First-principles data

TM predicts that the (100) surface plane of LaGa₂Al₄ (space group Cmmm, #65) (8.5 Å film) (remark: doubtful: it includes the strain energy of another functional's geometry) has a surface energy of 1.12 J m⁻².
DFT-LDA gives Cu₆AlGe (space group P4/mmm, #123) a mean density of states in a window of roughly ±0.4 eV centred on E_F of 0.296 states/eV per atom.
r2SCAN+D3(BJ)-ATM predicts that a nanosheet of InGa₂TeSe₂ (space group Cm, #8) (1 layer) has an electron band mass of 0.18 m₀.
HSE03 gives Hf_Zr in Zr₂Pd₉Al (space group P4/mmm, #123) (1 in 4) a mean density of states in a window of roughly ±0.4 eV centred on E_F of 0.189 states/eV per atom.
DFT (PBEsol) predicts that Cu_Mg (site 2 of 2) in Mg₃CdZn₂O₆ (space group P4̄m2, #115) (1 in 12) (remark: doubtful) has a computed maximum gap around the Fermi energy of 0.304 eV.
HISS+SOC predicts that the (112̄0) surface plane of MgZn₃Se₃Te (space group R3m, #160) (6.2 Å film) has an E_vac − E_CBM of 3.15 eV.
DFT (PBEsol) gives the (010) surface plane of Ba₂SrSn₂Sb₄ (space group C2/m, #12) (5.3 Å film) an E_vac − E_CBM of 3.11 eV.
DFT (r2SCAN) gives Ir_Ga[0] (site 1 of 2) in Ir₄Ga₃Al (space group P4/mmm, #123) (32-atom cell) a mean density of states in a window of roughly ±0.4 eV centred on E_F of 0.314 states/eV per atom.